First-principles data

According to DFT-PBEsol, a nanosheet of Bi2Sb4SeTe8 (remark: doubtful) has an ionization potential of 5.0 eV.
According to DFT-r2SCAN, a neutral O_{i} center in monoclinic Y-Zn-Ga compound Y3Zn4Ga4 (space group C2/m) (calculated in a cell of 33 atoms) has a largest shift of a host atom of 0.285 Å.
At the DFT-r2SCAN level, the (11-20) surface of CoNi2Cu (space group R-3m) (7.4 Å film) shows a surface energy of 2.3 J/m2.
At the DFT-PBEsol level, a neutral V_{Ga} center (site 4 of 4) in monoclinic Ga2AlAsSb2 (space group Pm) (24-atom simulation cell, with respect to the elemental phases) (remark: doubtful) shows a formation energy of 2.1 eV.